Computed values

an isolated pair of neutral F and Fe atoms, lowest electronic state found, spin-unrestricted by scalar-relativistic r2SCAN → twice the total spin projection (2S_z) at 0.4 Å 3, twice the total spin projection (2S_z) at 0.45 Å 3, twice the total spin projection (2S_z) at 0.5 Å 3, twice the total spin projection (2S_z) at 0.6 Å 3, twice the total spin projection (2S_z) at 0.7 Å 3, twice the total spin projection (2S_z) at 0.8 Å 3
an isolated pair of neutral F and Ge atoms, lowest electronic state found, spin-unrestricted by scalar-relativistic r2SCAN → twice the total spin projection (2S_z) at 1 Å 1, twice the total spin projection (2S_z) at 1.1 Å 1, twice the total spin projection (2S_z) at 1.2 Å 1, twice the total spin projection (2S_z) at 1.3 Å 1, twice the total spin projection (2S_z) at 1.4 Å 1, twice the total spin projection (2S_z) at 1.5 Å 1